Computed values

The (100) surface of Pd3Sn2Ge (space group P21/c) was studied in RPBE (remark: on (100), nearest to Pd and Sn), where its dissociative chemisorption energy of CH$_{4}$ with fragments on neighbouring sites at the RPBE level equals 1.10 eV.